Simulation summary

Q: What does r²SCAN ΔSCF on r²SCAN+rVV10 geometries give for an O atom (in C3NiO3; bonded to C; one of 3 alike) of the adsorbed product of the step Ni(CO)4 → Ni(CO)3* + CO* on bare Al(111) slab (coverage 0.91 per nm²) (remark: its lab check passed, but had no case like this; the product may have lower forms)?
A: The O 1s core-level binding energy relative to E_F (calibrated against one experimental peak) is 532.95 eV.

Q: What does RPBE give for V_O near the orthorhombic Hf0.5Zr0.5O2(100)/amorphous Al2O3 interface (0.8 Å into the orthorhombic Hf0.5Zr0.5O2 from interface 1, total charge 0, reaction: the O vacancy + H2 → 2 H on its cations) (remark: one path at one site in one model; the bonds that change differ from those named; the start was held apart, and is no minimum; a carrier stays in the bands, so the reacting atoms have another charge; not checked against measurements)?
A: The ΔE‡ (forward) is 0.47 eV and the total-energy change from initial to final state is -0.13 eV.

Task: estimate the RPBE//r²SCAN+rVV10 result for the etch step (*N)Si(OH)3 + H2O(g) → *NH + Si(OH)4(g) (H2O breaking the last Si-N back bond; once the site has reacted with 2 H2O) on a-Si3N4 surface at coverages of 4.3 nm⁻² for NH2 and 4.3 nm⁻² for NH (at the Si that starts bonded to O at 1.63, O at 1.64, O at 1.64 and N at 1.71 Å, whose 1.71 Å bond breaks, 1.16 nm² cell) (remark: not checked against measurements; one patch of a glass that a learned potential made; one site of one small amorphous model; the surface is metastable, as it has a lower form).
Answer: ΔE_ads prior to reaction (< 0 when bound) -0.14 eV

Q: What does r²SCAN give for a Zn atom (bonded to 4 O; 3.53 Å from the defect) at an O vacancy (charge 0; the missing O was bonded to 1 In and 3 Zn; nearest metals Zn at 1.8 Å, Zn at 1.9 Å, In at 2.2 Å, Zn at 2.8 Å and Zn at 3.4 Å) in amorphous In-Zn oxide (In:Zn = 1:3) (remark: not checked against measurements; a learned potential made the glass; with the core hole its sign may differ)?
A: The initial-state ΔBE(Zn 1s) vs. the Zn mean in the defect-free film is -0.22 eV and the initial-state Zn 1s core-level shift (CLS) from the same atom's binding energy in the pristine structure is 0.09 eV.

Task: estimate the r²SCAN result for a vacancy on the Ga sublattice adjacent to As-site Te in CuAu-type In0.5Ga0.5As (an ordered alloy, in its lowest form at each charge) (remark: not checked against measurements).
Answer: charge-state -1 relaxation volume, Fermi level pinned to the valence band edge -3.5 Å^3, relaxation volume in charge state -1 with the Fermi level at the conduction band minimum -18.9 Å^3, sensitivity of the defect formation energy to biaxial tensile strain in the (001) plane, charge state -1, electron chemical potential at the VBM 12 meV/%, strain coefficient of the formation energy (tension positive) for uniaxial loading along [100] of the tetragonal cell with free lateral relaxation, most negative or least positive over orientations, charge -1, Fermi level at E_V -6 meV/% and maximum strain derivative of the defect formation energy over orientations, uniaxial tension along [100] of the tetragonal cell, charge state -1, Fermi level at the VBM 17 meV/%

Q: What does optB86b-vdW on r²SCAN geometries give for Si-site Na in RhSi (space group Pnma) (remark: not checked against measurements)?
A: The solution energy of Na relative to bulk Na and bulk Si is 3.22 eV.

Task: estimate the r²SCAN result for Pt (space group Fm-3m) (in shear on (110) along [1-10], other stresses relaxed) (remark: a lower, probably false magnetic state was set aside; past the first instability in r2SCAN).
Answer: length of the most stretched Pt–Pt bond at 21% shear strain 2.994 Å, length of the most stretched Pt–Pt bond at 22.8% shear strain 3.015 Å and length of the most stretched Pt–Pt bond at 24.5% shear strain 3.035 Å

Task: estimate the HSE06 ΔSCF on r²SCAN geometries result for an In atom (neighbours O at 2.09, 2.15, 2.18, 2.20, 2.23 and 2.30 Å; nearest metal Ga at 3.01 Å; 2.77 Å from the defect) at interstitial H (charge +1; as a hydroxyl; nearest metals Ga at 2.5 Å, Ga at 2.5 Å, In at 2.8 Å, In at 2.8 Å and Ga at 3.2 Å) in amorphous InGaZnO4 (remark: not checked against measurements; a learned potential made the glass; includes a lasting rearrangement of the glass; without the cell's charged background, about 0.2 eV higher per unit of positive charge).
Answer: In 3d chemical shift in binding energy, referenced to the average of all In sites in the defect-free film -0.19 eV

Q: What does r²SCAN+rVV10 give for the reaction CCl4(g) → CCl3* + Cl* (dissociative adsorption; CCl3 goes to the P atom and Cl to the In atom) at the two atoms of one dimer (bare In and bare P) on clean InP(001)-2×4 with mixed dimers (2.77 nm² cell) (remark: not checked against measurements)?
A: The adsorption energy of the reactant before it reacts (negative values mean binding) is -0.45 eV and the reaction energy ΔE, separated reactants → product is -2.43 eV.

Task: estimate the PBE0-D3(BJ)/SMD//B3LYP-D4 result for aqueous Si-O scission with HF2⁻ as the etching species (Si(OSiH3)F2-OSiH3 cluster for SiO2) (1 further explicit water, etchant at 1 mol/L, a second alternative to the lowest path found, associative path) (remark: this method missed its lab check; with so few waters the barrier may be far off).
Answer: maximum Gibbs energy rise from the reactants or any minimum to a later transition state at 25 °C 53.9 kJ mol⁻¹

Task: estimate the r²SCAN on r²SCAN+rVV10 geometries result for intact adsorbed Sn(NMe2)4 on dried non-crystalline SiO2 with strained, surface-exposed Si and free OH at an areal density of 1.4 nm⁻² (coverage 0.69 per nm²) (remark: one small patch, and a learned potential made the glass; the surface is metastable, as it has a lower form).
Answer: ΔE_vac (adsorbate-covered minus adsorbate-free surface) -1.40 eV

Q: What does PBEsol + Kubo-Greenwood give for atomic site-swapping disorder in Al3V (space group I4/mmm) (D022 structure, long-range order parameter 0.00, where 1 is ordered and 0 random, begun with parallel moments, atoms at rest, averaged over directions, two spin channels in parallel) (remark: not checked against measurements; spin mixing could raise it; a cell changed shape, which a film might not allow)?
A: The ρ_0 is 136 micro-ohm cm.

Task: estimate the r²SCAN with semicore states result for an In atom (bonded to 5 O at 2.03 to 2.18 Å) in amorphous ternary oxide containing indium and gallium in a mole ratio of 2 to 1 (defect-free, quenched sample 5) (remark: such values missed their lab check, which had only other elements; a learned potential made the glass).
Answer: ¹¹⁵In C_Q -180 MHz

Task: estimate the r²SCAN-D4//ωB97X-D3(BJ) result for the reaction of GaF2I with HI to form GaFI2 and HF in the gas phase (remark: the same calculation in ωB97M-V missed its lab check on activation energies).
Answer: activation enthalpy at 298 K relative to the separated reactants on the singlet surface -32.2 kJ mol⁻¹

Task: estimate the r²SCAN-D4//ωB97X-D3(BJ) result for the gas-phase reaction Hf(CH3O)3Cp + SiH(OSiH3)3 → HfH(CH3O)3 + Si(OSiH3)3(cyclo[CHCHCHCHCH]) (second reactant: a molecular model of a hydride; surface modeled: silica) (remark: not checked against measurements; the saddle lies below the separated products; another of the model's groups binds in the highest saddle, which may lie too low).
Answer: activation enthalpy at 298 K relative to the separated reactants on the singlet surface 90.9 kJ mol⁻¹

Q: What does r²SCAN+rVV10 on rescaled rev-vdW-DF2 geometries give for the N-terminated ε-TaN(10-11) surface with one N atom 2.4 Å below it replaced by Br (remark: the same calculation in rev-vdW-DF2 missed its lab check on pure metals; metastable, as the impurity lies over 1 eV lower away from the site)?
A: The E_f(Br_N) with μ_Br = E(HBr, g) − ½ E(H2) and μ_N = E(NH3, g) − 3/2 E(H2) is 7.52 eV and the seg. energy (ref. like site at depth 4.8 Å, negative favors this site) is -0.36 eV.

Task: estimate the ωB97X-D3(BJ) result for the transition state of the gas-phase ligand metathesis of RuCl4 with SiH2Cl2 yielding RuHCl3 and SiHCl3 (singlet path).
Answer: absolute frequency of the imaginary mode 126 cm⁻¹, internuclear distance R(Ru–Si) of the additional bond between the two reactant fragments 3.02 Å, Mayer bond order (MBO) of the additional Ru–Si bond linking the reactants 0.16 and net Hirshfeld charge on the first reactant moiety -0.03 e

Q: What does PBE0-D3(BJ)/SMD//B3LYP-D4 give for the aqueous oxidation of the Ge-Ge bond of Ge(GeH3)(OH)F-GeH3 (a cluster model of germanium) by HO2⁻ (3 further explicit waters, etchant at 1 mol/L, multistep oxidation) (remark: this method missed its lab check; ωB97M-V's barriers for Ge and SiGe are far above those from measured etch rates)?
A: The maximum Gibbs energy rise from the reactants or any minimum to a later transition state at 25 °C is 55.2 kJ mol⁻¹ and the log10 of the Eyring rate constant per bond (s⁻¹) at 25 °C and 1 M etchant is 3.1.

Task: estimate the RPBE//rev-vdW-DF2 result for IrCp(CO)2 adsorbed on Ir(211) precovered with 1.6 (Cp) per nm² (1.82 nm² cell) (remark: the same calculation in rev-vdW-DF2 missed its lab check on clean surfaces; an adsorbate's ring lies on the surface, and has nearly left its metal; a pose with a barely broken bond is lower; an adsorbed state may be short-lived; it may split as it lands).
Answer: change in E_ads with respect to the pristine surface (positive = less strongly bound) 0.51 eV

Q: What does harmonic transition-state theory on optB88-vdW//rev-vdW-DF2 give for the reaction Ti(Cp)* → Ti* + (Cp)* on Si/Ti-terminated Ti5Si3(0001) (remark: the same calculation in rev-vdW-DF2 missed its lab check on barriers)?
A: The log10 of the rate constant of the forward reaction in s⁻¹ at 200 °C is -1.4, the log10 of the rate constant of the forward reaction in s⁻¹ at 300 °C is 1.1 and the log10 of the rate constant of the forward reaction in s⁻¹ at 400 °C is 2.8.

Task: estimate the ωB97M-V/SMD//B3LYP-D4 result for the aqueous SiF3-OSi(OH)3 + HF reaction (Si–O cleavage, SiO2 cluster model) (1 further explicit water, etchant at 1 mol/L, associative path) (remark: this method missed its lab check).
Answer: Gibbs free energy of the reactant complex relative to the separated reactants at 25 °C 24.3 kJ mol⁻¹, Gibbs free energy difference ΔG at 25 °C of transition state 1 (Si-F formation accompanied by H transfer) with respect to the sum of the isolated reactants 32.8 kJ mol⁻¹, Gibbs energy change from the separated reactants to the first intermediate (adduct) at 25 °C 21.5 kJ mol⁻¹, TS2 free energy referenced to the free reactants (H-transfer step, T = 25 °C) 25.7 kJ mol⁻¹ and relative Gibbs energy of the post-reaction complex (25 °C, separated reactants as zero) 29.3 kJ mol⁻¹

Task: estimate the transition-state theory with Eckart tunneling on ωB97M-V//ωB97X-D3(BJ) result for the gas-phase abstraction Rh(EtCp)(CO)2 + Cl → Rh(cyclo[C(CH2CH2)CHCHCHCH])(CO)2 + HCl (remark: not checked against measurements; the pair may be trapped as a complex).
Answer: log10(k_∞/cm³ molecule⁻¹ s⁻¹) at 100 °C -10.8, log10(k_∞/cm³ molecule⁻¹ s⁻¹) at 200 °C -11.1, log10(k_∞/cm³ molecule⁻¹ s⁻¹) at 300 °C -11.2 and log10(k_∞/cm³ molecule⁻¹ s⁻¹) at 400 °C -11.3

Task: estimate the HISS result for Tc on Ti's site in tetragonal SrTiO3 (space group I4/mcm) (net spin 1 μB at charge +2 and 2 μB at charge +1) (remark: depends on the cell's size; may include a distortion of the host itself; from an extrapolated curve; such barriers missed their lab check, and real ones can be far lower).
Answer: classical electron capture barrier at charge +2 from the configuration coordinate diagram 0.52 eV and classical h⁺ capture barrier (CCD curve crossing, q_initial = +1) 0.08 eV

Task: estimate the r²SCAN-D4//ωB97X-D3(BJ) result for the gas-phase ion-pair formation e⁻ + Co(vtms)(CO)(NO) → Co(vtms)(NO)⁻ + CO⁺ + e⁻ (vtms: vinyltrimethylsilane) (remark: not checked against measurements).
Answer: thermodynamic energy threshold E_thr at 0 K 14.97 eV